## Zn3Cu4Mn in R-3m
DFT (r2SCAN) results
bulk modulus: 128 GPa

## NiV5(PO4)6 in P1
r2SCAN+U results
bulk modulus: 142 GPa

## CuLaGe in P63/mmc
DFT (r2SCAN) results
bulk modulus: 83 GPa

## Ga5RuCo4 in P4/mmm
DFT (r2SCAN) results
bulk modulus: 179 GPa

## Be12V in I4/mmm
DFT (r2SCAN) results
bulk modulus: 132 GPa

## Sr2Pd4Ge3Si in P-4m2
DFT (r2SCAN) results
bulk modulus: 93 GPa

## Ni6Ga2B in Fm-3m
DFT (r2SCAN) results
bulk modulus: 202 GPa

## NH4Gd(C2O4)2·H2O in P2/c
r2SCAN+rVV10 results
bulk modulus: 30 GPa

## IrMoP in Pnma
DFT (r2SCAN) results
bulk modulus: 267 GPa

## CuRhLaGe2 in I-4m2
DFT (r2SCAN) results
bulk modulus: 113 GPa

## TaGaO4 in C2/m
DFT (r2SCAN) results
bulk modulus: 188 GPa

## Ag2HfP2O8 in P-3
DFT (r2SCAN) results
bulk modulus: 73 GPa